Computed values

Zn$_5$CdSnO$_8$ (Immm, No. 71)
functional: HSE
average bond length from Zn to its 6 closest atoms: 2.185 angstrom